Computed values

crystal; space group; system; method; remark; result
copper (Cu); Fm-3m, no. 225; ordered alloy formed by replacing 1 out of every 16 Cu atoms with Ge, neutral Cu15Ge cell of space group Im-3m, uniaxial tension along [110], other stress components relaxed; r²SCAN; -; "interatomic distance for the most elongated Cu–Cu neighbor pair under 0% tensile strain 2.560 Å; interatomic distance for the most elongated Cu–Cu neighbor pair under 1% tensile strain 2.587 Å; interatomic distance for the most elongated Cu–Cu neighbor pair under 2.5% tensile strain 2.627 Å; interatomic distance for the most elongated Cu–Cu neighbor pair under 5% tensile strain 2.694 Å; interatomic distance for the most elongated Cu–Cu neighbor pair under 6.2% tensile strain 2.727 Å; interatomic distance for the most elongated Cu–Cu neighbor pair under 7.5% tensile strain 2.759 Å"
glassy InGaZnO4; -; "O atom (bonded to 1 In, 1 Ga and 1 Zn; 2.53 Å from the defect) at an O vacancy holding one H (charge -1; as H on metal; the missing O was bonded to 1 In and 2 Ga; nearest metals Ga at 1.7 Å, Ga at 1.8 Å, In at 2.4 Å, Zn at 2.8 Å and Zn at 3.2 Å)"; r²SCAN; "such values missed their lab check; a learned potential made the glass; metals trap two of the electrons, and in HSE06 such forms are almost never as stable as charge +1"; "C_Q(¹⁷O) 5.07 MHz; quadrupolar asymmetry 0.52"
reaction Ir(hfac)(CO)2(g) + 5/2 H2(g) + 5 O2(g) → Ir(s) + 7 CO2(g) + 6 HF(g); -; hfac: hexafluoroacetylacetonate; RPBE//rev-vdW-DF2; this method missed its lab check, putting depositions too far uphill; "ΔE_el for the reaction -25.06 eV; Gibbs free energy change at 200 °C for gaseous reactants and products each at 1 bar -27.83 eV; Gibbs free energy change at 300 °C for gaseous reactants and products each at 1 bar -28.48 eV; Gibbs free energy change at 400 °C for gaseous reactants and products each at 1 bar -29.12 eV"
SiH3SiH2 on Si-terminated tetragonal WSi2(112) in the presence of preadsorbed fluorine (16.9 × 10¹⁴ atoms/cm²); -; supercell area of 1.24 nm²; RPBE//rev-vdW-DF2; "the same calculation in rev-vdW-DF2 missed its lab check on clean surfaces; the surface itself rearranges; the layer rearranges into a lower form than its reference; may include a further rebuilding of the surface"; "formation energy referenced to gas-phase SiH4 and H2 1.61 eV; coverage-induced change in adsorption energy from the clean surface (positive if weaker) 2.02 eV"
amorphous indium gallium zinc oxide with an atomic ratio of In:Ga:Zn = 1:1:2; -; "H atom (neighbours Ga at 1.69 Å (which has 3 O), Zn at 1.88 Å (3 O), Zn at 1.89 Å (3 O); nearest O at 2.55 and 2.71 Å) at an O vacancy with one H 3.4 Å away (charge -1; as H on metal; the missing O was bonded to 1 Ga and 3 Zn; the metals nearest to the vacant site are Zn at 1.5 Å, Ga at 1.6 Å, Zn at 2.8 Å, Zn at 3.3 Å and Zn at 3.4 Å)"; r²SCAN; "such values missed their lab check, which had only other elements; a learned potential made the glass; metals trap two of the electrons, and in HSE06 such forms are almost never as stable as charge +1; the sign means little, as η is near 1"; "²H quadrupole coupling C_Q (eQV_zz/h) 0.045 MHz; quadrupolar asymmetry 0.93"
rhombohedral perovskite lanthanum aluminate; -; H_{i}-Hf_{Al} associate, charge +1, C1 symmetry, local vibrational mode: the 4th highest of 4; r²SCAN; may depend on the cell's size and k-points; "kinetic energy distribution (KED) fraction for the H atom in the defect 0.37; normalized kinetic energy distribution (KED) weight of the O atom contributing most to the mode out of 4 nearby 0.11; fraction of the mode's kinetic energy on one O atom 1.54 Å from the defect H atom 0.10; mode kinetic energy fraction on the 2nd-largest contributor of 4 nearby O atoms 0.09; squared amplitude of the normalized mass-weighted eigenvector on a nearby O atom (3rd largest value among 4 such atoms) 0.09; modal KE fraction (nearby O, 4th highest value of 4) 0.09"
zinc-blende CdTe; F-43m; vacancy of Te next to a vacancy of Te, charge +2, atom: Cd with 3 Te at 2.74 to 2.78 Å, 3.6 Å from the defect; PBEsol ΔSCF on r²SCAN geometries; such values missed their lab check, which had only other elements; binding-energy shift of the Cd 3d photoemission peak from its position in the defect-free material 0.92 eV
(V_O + H) near the interface of amorphous SiO2 with overlying monoclinic HfO2(001); -; d = 5.9 Å from interface 1 into m-HfO2; HISS; "one site in one model; the passivant doesn't stay bonded at the defect; its depth differs with its charge; not checked against measurements"; "binding energy of H relative to a free H atom (positive if bound), charge state +2 before and after binding 1.29 eV; binding energy (positive if bound) relative to a free H atom (Fermi level at the VBM of monoclinic HfO2) 5.32 eV"
O-vacancy defect near the Hf0.5Zr0.5O2(100) (orthorhombic)/Al2O3 (amorphous) interface; -; at a depth of 4.2 Å in amorphous Al2O3 from interface 1, 3-fold coordinated by Al; r²SCAN; "one site in one model; not converged with the cell's size; a lower structure may be missing; the same calculation in HSE06 missed its lab check"; Hubbard U of the defect level, U_eff, with q = +1 as the middle charge state -0.12 eV
intermediate of the gas-phase protolysis HfI4 + (CH3)2NNH2 → Hf(CH3N(CH3)NH)I3 + HI; -; singlet PES, new Hf–N bond alongside the initial H–N bond, without any other reacting bonds; ωB97X-D3(BJ); -; "entropy change from the isolated reactants at 298 K and 1 bar -162.1 J/(mol K); Σq_Hirshfeld (atoms of reactant 1) -0.42 e"
diffusion of the pair of substitutional Cl and a vacancy on Ni sites along the (011) twin boundary in MnP-type NiSi; -; -; GGA-PBEsol; "not checked against measurements; may depend on the cell's width; the defect's lowest form includes an antisite, and might come apart"; segregation energy of the defect from the NiSi lattice interior (negative = trapped at the boundary) -0.60 eV
gadolinium-doped HfO2 in the polar Pca2_1 phase, Gd on 12.5% of cation sites with compensating V_O on 3.12% of O sites; -; uniform switching with polar-spacer interchange, (001) film, ε_biax = 0%, one quasirandom Hf28Gd4O62 cell; r²SCAN; not checked against measurements; "polarization switching barrier 50.4 meV per formula unit; energy of the polarization-reversed state with respect to the starting state, for a fixed dopant arrangement 45.0 meV per formula unit; half the switched polarization along c 41.2 μC/cm²"
reaction SiH3CH3* → CH3* + SiH3* on Si-terminated PtSi(011) (axes b < a < c) precovered with 3.8 CH3 per nm²; -; supercell area of 1.58 nm²; RPBE//rev-vdW-DF2; not checked against measurements; Δ_rE for separately adsorbed species -1.12 eV
an extra Ni atom in amorphous In2O3; -; charge +3, Fermi level at mid-gap, mean over cells' lowest sites; PBEsol on r²SCAN geometries; "not checked against measurements; a learned potential made the glass"; "solution energy relative to bulk Ni -1.88 eV; solution energy relative to a free Ni atom -7.34 eV"
the reaction Sc(N(CH3)2)3* → Sc(N(CH3)2)2* + N(CH3)2* on Al/Sc-terminated Al3Sc(111) precovered with 5.4 C2H5 per nm²; -; 2.03 nm² cell; harmonic transition-state theory on RPBE//rev-vdW-DF2; "the layer rearranges into a higher form than its reference, and a lower one may exist; may be too fast, as any rise to the separated fragments isn't counted; the reactant is unbound in this method, so this means little"; "200 °C forward rate constant, log10(k/s⁻¹) -20.2; 300 °C forward rate constant, log10(k/s⁻¹) -14.9; 400 °C forward rate constant, log10(k/s⁻¹) -11.2"
β-Ga2O3; C2/m; N on O's site next to a vacancy of Ga, on the Ga site with 4 O neighbours at a mean 1.84 Å and the O site with 3 Ga neighbours at a mean 1.87 Å, net spin 0 μB at charge +2 and 1 μB at charge +1; DD-r²SCAN; "one charge is never the lowest (negative U); the same atoms are lower as another defect; it has rearranged away from the named sites"; "ΔQ in the one-dimensional configuration coordinate diagram (+2/+1) 2.87 amu^½ Å; maximum atomic displacement between charge states +2 and +1 0.19 Å"
amorphous indium gallium zinc oxide with an atomic ratio of In:Ga:Zn = 3:2:1; -; "In atom (bonded to 5 O; 3.01 Å from the defect) at interstitial H (charge -1; as a hydroxyl; nearest metals Ga at 2.4 Å, In at 2.8 Å, In at 3.0 Å, In at 3.2 Å and Ga at 3.2 Å)"; r²SCAN; "such values missed their lab check, which had only other elements; a learned potential made the glass; it may ionize in a larger cell; metals trap two of the electrons, and in HSE06 such forms are almost never as stable as charge +1; includes a lasting rearrangement of the glass"; "¹¹⁵In NMR quadrupolar coupling parameter C_Q 100 MHz; quadrupolar asymmetry 0.17"
pristine (111) facet of Ni; -; ordered monolayer of the amine C10H6F17N (R-NH2 → RNH2*, R = 1H,1H,2H,2H-perfluorodecyl), grafting density 2.4 molecules/nm², 1 per simulation cell; optB88-vdW on rev-vdW-DF2 geometries; "not checked against measurements; uncertain by about 0.2 μB"; FM slab spin moment difference, coated minus uncoated -0.2 μB per molecule
fcc gold; -; diffusion of the Ga_{Au}-V_{Au} complex, path: the lowest for long-range travel; RPBE; "a rival form or path lies close; the same calculation in PBEsol missed its lab check"; "lowest principal value of the migration dipole tensor, P_saddle − ⟨P_ground⟩ with the ground state averaged over its orientations (positive when it dilates the lattice) 0.8 eV; middle eigenvalue of ΔP = P_saddle − ⟨P_ground state⟩, with ⟨ ⟩ the average over orientations (positive for lattice expansion) 0.8 eV; highest principal value of the activation elastic dipole tensor (saddle point minus orientation-averaged ground state, positive for expansion) 3.9 eV"
the reactant complex of the gas-phase oxygen transfer Ru(cymene) + N2O → RuO(cymene) + N2; -; "triplet; cymene: p-cymene"; ωB97M-V//ωB97X-D3(BJ) (ωB97X-V for some structures); not checked against measurements; ΔH(298 K) relative to separated reactants -86.8 kJ/mol
orthorhombic molybdenum trioxide; -; Au_{Mo} defect; r²SCAN+rVV10 with HSE06 band edges; such peaks were too low in GaN; emission maximum assuming radiative electron capture by a center of charge +1 1.44 eV
hexagonal La2O3; P-3m1; Al on La's site next to Zr on La's site, charge -1, C1 symmetry, local vibrational mode: the 4th highest of 4 found about its light atoms, mainly a stretch of O-Al; r²SCAN; its lab check passed, but had no case like this; "harmonic vibrational frequency 599 cm^-1; harmonic LVM frequency with one ¹⁶O located 1.82 Å from the defect Al replaced by ¹⁸O 583 cm^-1"
coherently strained Al0.25Ga0.75N on GaN(0001); -; "Al atom (bonded to 4 N at 1.84 to 2.21 Å; 2.7 Å from the defect's centre; 0.8 Å into the Al0.25Ga0.75N from the interface at the Ga face (0001) of GaN) at an N vacancy (charge +3; 3.5 Å into the Al0.25Ga0.75N from the interface at the Ga face (0001) of GaN) in a stack"; HSE; "one small model of the interface; the alloy is an ordered stand-in"; IAO partial charge on Al in the ground state 1.11 e
α-cristobalite SiO2(101) slab bearing 4.9 single silanols (≡Si-OH) per square nanometer of surface; -; "band of the O-H stretch of weakly hydrogen-bonded OH bonded to Si (the lower in wavenumber of 2 such; 2 modes per cell) at the reacting site before the step Ru(chd)(CO)3 → Ru(chd)(CO)2* + CO (chd = 1,3-cyclohexadiene), 1.6 nm² surface cell"; rev-vdW-DF2; not checked against measurements; IR intensity per cell with the field normal to the surface 32 km/mol
an O vacancy with added 2 F near the interface of amorphous La2O3 on amorphous SiO2; -; 0.5 Å into the amorphous La2O3 from interface 1; HISS; "one site in one model; shallow levels aren't counted"; "lowest-formation-energy charge state with the Fermi level at the valence band edge of amorphous La2O3 0.00 e; q(E_F = E_CBM), a-La2O3 -2 e"
pristine Mo(110) slab; -; band of the symmetric Ru-C stretch of CH2 bonded to C and Ru (one mode per cell) at the reacting site after the step Ru(dmbd)(CO)3 → Ru(dmbd)(CO)2* + CO* (dmbd = 2,3-dimethylbutadiene), 1.1 nm² surface cell; r²SCAN+rVV10; "not checked against measurements; the product may have lower forms"; IR intensity per cell with the field normal to the surface 1.6 km/mol
hexagonal gallium nitride; -; N_{i}-P_{N} associate, charge 0, spin 1/2, about Cs symmetry, nucleus: Ga with 4 N at 1.91 to 1.96 Å, 4.7 Å from the atom with the most spin, mean of 2 alike; HSE; -; "⁶⁹Ga quadrupolar coupling constant C_Q 8.03 MHz; η_EFG 0.74; Voronoi spin population of the atom 0.004 electrons; N_s↑ − N_s↓ in the atom's PAW sphere 0.001 electrons; p-orbital spin population in the atom's PAW sphere 0.003 electrons"
tantalum disilicide (TaSi2); P6222, no. 180; Ga_{i} defect; optB86b-vdW on r²SCAN geometries; "not checked against measurements; it pushes an atom of Si off its site"; solution energy of Ga relative to bulk Ga 4.27 eV
disilicon dinitride oxide (Si2N2O); -; Si knock-on, sinoite structure, c < b < a, PKA with 3 N and 1 O nearest neighbours, 200 atoms at 0 K, launch direction [-1 -0.34 0.94] lying 36° from the nearest bond, closest pass 0.9 Å to the N atom 3.8 Å ahead, a single trajectory at a recoil energy of 32.6 eV; PBEsol on r²SCAN geometries; not checked against measurements; trajectory maximum of E_pot − E_pot(perfect crystal) 23.45 eV
amorphous indium gallium zinc oxide with an atomic ratio of In:Ga:Zn = 2:1:1; -; "O atom (bonded to 1 In, 1 Ga and 2 Zn; to 1 In, 1 Ga and 1 Zn without the defect; 3.56 Å from the defect) at interstitial H (charge -1; as H on metal; nearest metals Ga at 1.6 Å, In at 2.6 Å, Ga at 2.7 Å, Zn at 2.7 Å and Ga at 2.8 Å)"; LAK on r²SCAN geometries; "such values missed their lab check; a learned potential made the glass; usually not the lowest form at this charge"; C_Q(¹⁷O) -2.05 MHz
gas-phase dissociative ionization e⁻ + Si(OMe)3(dmae) → Si(OMe)3⁺ + dmae + 2 e⁻; -; dmae: 2-dimethylaminoethoxo; PBE0-D3(BJ)//ωB97X-D3(BJ); not checked against measurements; 0 K thermochemical threshold energy 11.13 eV
4H-silicon carbide; P63mc, no. 186; V_{C}-Al_{Si} associate, 4H host, defect with charge -1 and Cs point-group symmetry; HSE06 at r²SCAN's lattice; the ground state's spin is unsure; average distance between the defect Al atom and 3 neighboring C atoms 1.995 Å